interstitial hydrogen in amorphous InGaZnO4 quenched at 270 K/ps (charge +1, as a hydroxyl whose O is bonded to Zn at 2.06 Å, In at 2.11 Å, Zn at 2.26 Å, with the next O 1.86 Å from H) was studied in r2SCAN meta-GGA (remark: a learned potential made the glass; this method's wavenumbers just missed their lab check), where its harmonic O-H stretch wavenumber equals 3421 cm-1, its O-H bond length equals 0.978 Å and its Bader charge of H equals 0.59 e.
Within transition-state theory with Eckart tunneling on CCSD(T)//ωB97X-D3(BJ), the gas-phase protolysis Rh(CH2CHCH2)(CO)2 + HI → RhI(CO)2 + CH3CHCH2 (remark: the same calculation in ωB97M-V missed its lab check on rates; its basis overbinds saddles with such heavy atoms, so the barrier is probably too low) is found to have a log10 of the rate constant in cm³ molecule⁻¹ s⁻¹ (100 °C, high-pressure limit) of -15.8, a log10 of the rate constant in cm³ molecule⁻¹ s⁻¹ (200 °C, high-pressure limit) of -15.4, a log10 of the rate constant in cm³ molecule⁻¹ s⁻¹ (300 °C, high-pressure limit) of -15.1 and a log10 of the rate constant in cm³ molecule⁻¹ s⁻¹ (400 °C, high-pressure limit) of -14.9.
Within rev-vdW-DF2, the band of the Si-H stretch of SiH bonded to Ge and two Si (one mode per cell) at the reacting site before the step H* + Cl* → HCl(g) (at the two atoms of one dimer (Si-H and Ge-Cl)) on otherwise clean Si(001)-2×1 (2.4 nm² cell) is found to have a mean length of the stretching bonds of 1.501 Å.
the elementary step CH2NH2* + * → CH2* + NH2* on tetragonal WSi2(112) with Si termination was studied in RPBE//rev-vdW-DF2 (remark: not checked against measurements; the surface itself rearranges), where its reaction energy (each species adsorbed separately) equals -0.81 eV.
Within GGA-PBEsol, rutile-type TiO2 with 1 Al and 1 Ta substituted on the Ti sublattice per 8-formula-unit cell (lowest arrangement found, (101) film clamped to the lattice of RuO2, space group P1, the ideal rutile cell's axes) (remark: the same calculation in r2SCAN+rVV10 missed its lab check; for one orientation of the dopants; r2SCAN+rVV10 missed a lab check of how strain shifts anatase's soft mode; undoped rutile TiO2 comes out much too soft) is found to have a soft-mode frequency along a of 68 cm-1, a soft-mode frequency along b of 68 cm-1, a soft-mode frequency along c of 113 cm-1, a soft-mode share of the ionic permittivity along a of 0.16, a soft-mode share of the ionic permittivity along b of 0.13 and a soft-mode share of the ionic permittivity along c of 0.12.
SnO2 (tetragonal, P42/mnm) with 3.12% W occupancy of the Sn site (8.6×10²⁰ cm⁻³) (periodic array of neutral dopants, at the undoped r2SCAN lattice, no spin-orbit coupling) was studied in r2SCAN meta-GGA (remark: not checked against measurements; one dopant per cell can't show mixed charge states), where its number of free electrons per dopant equals 1.
Within HSE06 (relaxed in HSE06), an O vacancy in amorphous In-Ga-Zn oxide (In:Ga:Zn = 3:1:1) (29 sampled sites that can trap electrons, Fermi level at the conduction band minimum) (remark: a learned potential made the glass; not checked against measurements) is found to have a share of sites whose stable charge is +2 of 83 % and a share of sites whose stable charge is 0 of 17 %.
the reaction NH3* + F* → NH2* + HF* on the Al/Co-terminated CoAl(110) surface was studied in harmonic transition-state theory on RPBE//rev-vdW-DF2, where its log10 of the backward rate constant in s⁻¹ (300 °C, per site at unit coverages) equals 9.0.